- [Ce(C3H3O4)(H2O)7]³⁺ in aqueous solution, tricapped trigonal prismatic, singlet, ligand bound by 2 carboxyl O, protonated at carboxyl O; ligand, in any protonation state: malonate: B3LYP-D4/C-PCM with no outer waters shortest Ce–ligand bond distance among the carboxyl O donors 2.175 angstrom, longest bond distance between Ce and a carboxyl O of the ligand 2.475 angstrom, shortest cerium–water bond length 2.459 angstrom, longest Ce–water bond distance 2.518 angstrom